- the second transition state in the aqueous cleavage of the Si-O bond of Si(OH)3-OSi(OH)3 (a cluster model of SiO2) by HF2⁻, 1 further explicit water, etchant at 1 mol/L, associative path; at this point: Si-O breaks and H transfer: B3LYP-D4/C-PCM Si–O distance to the leaving group 1.955 Å, imag. freq. (abs. value) 134 cm-1
- first-order saddle point on the gas-phase potential energy surface for CH3C(O)OH + cyclo[OSiH2OSiH2OSiH2OSiH2] → CH3C(O)OSiH2OSiH2OSiH2OSiH2OH, singlet path; second reactant: a molecular model of a siloxane ring of four Si; surface modeled: silica: ωB97X-D3(BJ) r(Si–O) for the bond being formed 1.80 Å, Mayer bond order of the forming Si-O bond 0.77
- second transition state of Si-O bond rupture in the wet etching of SiO2 by aqueous OH⁻ (cluster model Si(OSiH3)2Cl-OSiH3), 3 further explicit waters, etchant at 1 mol/L, associative path; at this point: Si-O breaks and H transfer: B3LYP-D4/C-PCM Si–O distance to the leaving group 2.401 Å, imag. freq. (abs. value) 167 cm-1
- TS3 (Si(OH)3-OSiH3 + HF, Si–O cleavage path, SiO2 cluster model, aq.), 1 further explicit water, etchant at 1 mol/L, associative path; at this point: Si-O breaks: B3LYP-D4/C-PCM Si–O distance to the leaving group 2.156 Å, imag. freq. (abs. value) 69 cm-1
- gaseous Si(O)H2⁻, doublet, anion of: dihydridooxosilicon: ωB97X-D3(BJ) distance between the silicon and oxygen atoms 1.569 Å, centre-to-ligand Si–H distance 1.533 Å, H–Si–H angle 102 deg, ∠H–Si–O 116 deg
- the second transition state in the aqueous cleavage of the Si-O bond of Si(OH)3-OAl(OH)3⁻ (a cluster model of a silicate of Al) by HF with H3O⁺, 3 further explicit waters, etchant at 1 mol/L, its parts already together, associative path; at this point: 2 H transfers: B3LYP-D4/C-PCM Si–O distance to the leaving group 1.630 Å, imag. freq. (abs. value) 594 cm-1
- second intermediate in the aqueous cleavage of the Si-O bond of Si(OH)2-O in the ring Si(OH)2O(SiH2O)4 (a cluster model of SiO2) by HF2⁻, 3 further explicit waters, etchant at 1 mol/L, associative path; at this point: adduct: B3LYP-D4/C-PCM Si–O distance to the leaving group 1.956 Å, interatomic distance between Si and F in the new bond 1.685 Å, ∠(new bond, bond to LG) 177 deg
- second transition state in the aqueous cleavage of the Si-O bond of SiF2-O in the ring SiF2O(SiH2O) (a cluster model of strained SiO2) by water, 3 further explicit waters, in pure water, associative path; at this point: H transfer: B3LYP-D4/C-PCM Si–O distance to the leaving group 1.806 Å, imag. freq. (abs. value) 435 cm-1
- the second transition state in the aqueous cleavage of the Si-O bond of Si(OSiH3)2(OH)-OSiH3 (a cluster model of SiO2) by water (helped by H2SO4), 3 further explicit waters, etchant at 1 mol/L, its parts already together, associative path; at this point: H transfer: B3LYP-D4/C-PCM Si–O distance to the leaving group 1.840 Å, imag. freq. (abs. value) 528 cm-1
- second transition state in the aqueous cleavage of the Si-O bond of Si(OH)3-OH by NH2OH (by its O), 3 further explicit waters, etchant at 1 mol/L, associative path; at this point: H transfer: B3LYP-D4/C-PCM Si–O distance to the leaving group 1.866 Å, imag. freq. (abs. value) 816 cm-1
- intermediate in the aqueous cleavage of the Si-O bond of Si(OH)3-OCH3 (a cluster model of deposited SiO2) by acid hydrolysis with H3O⁺, 3 further explicit waters, etchant at 1 mol/L, associative path; at this point: adduct: B3LYP-D4/C-PCM Si–O distance to the leaving group 1.933 Å
- third transition state in the aqueous cleavage of the Si-O bond of SiF3-OSiF3 (a cluster model of SiO2) by HF with H3O⁺, 3 further explicit waters, etchant at 1 mol/L, its parts already together, associative path; at this point: H transfer: B3LYP-D4/C-PCM Si–O distance to the leaving group 1.900 Å, imag. freq. (abs. value) 500 cm-1
- second intermediate in the aqueous cleavage of the Si-O bond of SiH(OH)2-OSiH3 (a cluster model of hydrogen silsesquioxane) by water (helped by H3PO4), 3 further explicit waters, etchant at 1 mol/L, associative path; at this point: adduct: B3LYP-D4/C-PCM Si–O distance to the leaving group 1.812 Å
- first intermediate in the aqueous cleavage of the Si-O bond of Si(OH)3-OGe(OH)3 (a cluster model of SiGe's oxide) by water, 3 further explicit waters, in pure water, associative path; at this point: adduct: B3LYP-D4/C-PCM Si–O distance to the leaving group 1.651 Å
- the second intermediate in the aqueous cleavage of the Si-O bond of Si(OSiH3)F2-OSiH3 (a cluster model of SiO2) by HF2⁻, 3 further explicit waters, etchant at 1 mol/L, associative path; at this point: adduct: B3LYP-D4/C-PCM Si–O distance to the leaving group 1.742 Å
- first intermediate in the aqueous cleavage of the Si-O bond of Si(OSi(OH)3)2F-OSi(OH)3 (a cluster model of SiO2) by acid hydrolysis with H3O⁺, 3 further explicit waters, etchant at 1 mol/L, associative path; at this point: adduct: B3LYP-D4/C-PCM Si–O distance to the leaving group 1.705 Å